{"formula": "hexagonal hafnium", "sg": "P63/mmc, hexagonal", "case": "Pb_Hf at the (0001) I2 stacking fault", "xc": "DFT-r2SCAN", "nearest-neighbor distance of Pb on the site nearest the fault plane [angstrom]": 3.173, "shortest interatomic distance to Pb at a site far from the fault [angstrom]": 3.156, "ΔV_rel at a site remote from the fault plane [Å^3]": 0.6}